K2SeSO8 (space group P1) by MACE-MPA-0 (machine-learned potential) => volume per atom 17.6 Å^3/atom
Zn3GaAlSe6 (space group R3m) by LDA => volume per atom 21.9 Å^3/atom
Y5SbAs4 (space group Immm) by SevenNet-l3i5 (machine-learned potential) => volume per atom 25.9 Å^3/atom
Sr6AsP3 (space group Cm) by HSE06 (remark: doubtful: it relaxed to a cell whose proportions differ from the given one's by over 8%) => volume per atom 32.2 Å^3/atom
K3Na6As2P (space group Immm) by r²SCAN => volume per atom 24.1 Å^3/atom
LiAg3TiSe3S (space group R3m) by PBEsol => volume per atom 23.7 Å^3/atom
Ba4TeSe3 (space group R-3m) by PET-MAD-S 1.6+D3(BJ) (machine-learned potential) => volume per atom 37.5 Å^3/atom
ScAuO2 (space group R-3m) by r²SCAN => volume per atom 13.9 Å^3/atom